An In atom (bonded to 6 O at 2.12 to 2.26 Å) in a-InGaZnO$_{4}$ (defect-free, quenched sample 3) was studied in HSE06 on r²SCAN geometries (remark: such values missed their lab check, which had only other elements; a learned potential made the glass), where its C_Q (e²qQ/h) of ¹¹⁵In equals -219 MHz.